We ran PBEsol on monoclinic Ag4In3Sn3 [P2/c] and found that its density of states within about 0.4 eV of the Fermi energy is 0.388 states/eV per atom.
We ran r2SCAN on CeNbO4 [C2/c] and found that its density of states within about 0.4 eV of the Fermi energy is 0.669 states/eV per atom, its spin polarisation near the Fermi level is 88.82 % and its maximum site-projected spin moment is 0.826 μ_B.
When tetragonal Rh3Ni3Ag2Al8 [P4/mmm] is calculated with WC, the density of states within about 0.4 eV of the Fermi energy is 0.409 states/eV per atom.
When monoclinic NpSi [P21/m] (+1.5% biaxial strain parallel to (100)) is calculated with PBEsol, the density of states within about 0.4 eV of the Fermi energy is 2.288 states/eV per atom, the maximum site-projected spin moment is 3.080 μ_B, the strain-induced change in total energy is 6.314 meV per atom and the ⟨σ∥⟩ (tension positive) is 3.057 GPa.
When TaNbBi2P2 [Pm] is calculated with optB86b-vdW, the density of states within about 0.4 eV of the Fermi energy is 0.496 states/eV per atom.
When tetragonal Ta4CrW3N4 [I4mm] (+3% biaxial strain parallel to (001), zero out-of-plane strain) is calculated with r2SCAN, the density of states within about 0.4 eV of the Fermi energy is 0.320 states/eV per atom and the ⟨σ∥⟩ (tension positive) is 21.16 GPa.
We ran PBEsol on FeIn4 [Im-3m] (spins parallel) (remark: doubtful) and found that its density of states within about 0.4 eV of the Fermi energy is 0.461 states/eV per atom.
We ran r2SCAN on monoclinic HfSi6C3Ge4 [Cm] and found that its density of states within about 0.4 eV of the Fermi energy is 0.203 states/eV per atom.
When orthorhombic ordered Be2Hf0.25Ti0.75 [Fmmm] is calculated with LDA, the density of states within about 0.4 eV of the Fermi energy is 0.643 states/eV per atom.
When monoclinic NbWSe5 [P21/m] is calculated with rMGGAC, the density of states within about 0.4 eV of the Fermi energy is 0.170 states/eV per atom.
We ran r2SCAN on Y5S6 [C2/m] and found that its density of states within about 0.4 eV of the Fermi energy is 0.351 states/eV per atom.
We ran r2SCAN on hexagonal Nb2NiAl3 [P63/mmc] (+2.4% biaxial strain parallel to (10-10), zero out-of-plane strain) and found that its density of states within about 0.4 eV of the Fermi energy is 0.493 states/eV per atom, its strain-induced change in total energy is 20.60 meV per atom and its ⟨σ∥⟩ (tension positive) is 9.089 GPa.
We ran r2SCAN on tetragonal ordered ScHf2.5Zr0.5N4 [I4/mmm] (-3% biaxial strain parallel to (110), zero out-of-plane strain) and found that its density of states within about 0.4 eV of the Fermi energy is 0.262 states/eV per atom, its strain-induced change in total energy is 50.77 meV per atom and its ⟨σ∥⟩ (tension positive) is -25.27 GPa.
When gamma-Ti3O5 (-3.6% [100] uniaxial strain) is calculated with r2SCAN, the density of states within about 0.4 eV of the Fermi energy is 0.629 states/eV per atom, the strain-induced change in total energy is 7.065 meV per atom and the σ_uniaxial (tensile > 0) is -5.479 GPa.
When monoclinic Cu2ZrTe3 [P21/m] is calculated with r2SCAN+D3(BJ), the density of states within about 0.4 eV of the Fermi energy is 0.133 states/eV per atom.
We ran PBEsol on monoclinic CsVSe2 [C2/c] (ferromagnetic (110) sheets with alternating magnetization) and found that its density of states within about 0.4 eV of the Fermi energy is 0.577 states/eV per atom, its maximum site-projected spin moment is 0.488 μ_B and its energy relative to the ferromagnetically initialized configuration is -1.10 meV per V atom.
When hexagonal TaNb2WTe8 [P-6m2] is calculated with r2SCAN+rVV10, the density of states within about 0.4 eV of the Fermi energy is 0.585 states/eV per atom.
When tetragonal Pu3Sn [P4mm] is calculated with HSE03 (remark: doubtful: the cells may be in different spin or electronic states, so their differences needn't come from the stated change), the density of states within about 0.4 eV of the Fermi energy is 0.805 states/eV per atom and the maximum site-projected spin moment is 5.205 μ_B.
When Cu2SnTe3 [P21/m] (on the lattice of Cu2TiTe3) is calculated with r2SCAN+D3(BJ), the density of states within about 0.4 eV of the Fermi energy is 0.460 states/eV per atom.
When monoclinic ordered Hf0.25Zr0.5Ti0.25Te2 [P2/m] is calculated with optB88-vdW, the density of states within about 0.4 eV of the Fermi energy is 0.405 states/eV per atom.
We ran PBEsol on NbMo2SiC4 [P3m1] (P3m1 order with 30% unlike pairs) and found that its density of states within about 0.4 eV of the Fermi energy is 0.527 states/eV per atom and its energy per atom referenced to the P3m1-ordered phase with 20% unlike pairs is 16.15 meV per atom.
We ran v2-sregTM on monoclinic Ti3PtS4Te4 [P2/m] (keeping the Hf3PtS4Te4 lattice) and found that its density of states within about 0.4 eV of the Fermi energy is 0.426 states/eV per atom.
When monoclinic Ti8C2N3 [C2/m] (-0.75% biaxial strain parallel to (001)) is calculated with TM, the density of states within about 0.4 eV of the Fermi energy is 0.507 states/eV per atom.
We ran HSE06 on SrRuS3 [Pnma] and found that its density of states within about 0.4 eV of the Fermi energy is 0.253 states/eV per atom, its spin polarisation near the Fermi level is -74.15 % and its maximum site-projected spin moment is 1.218 μ_B.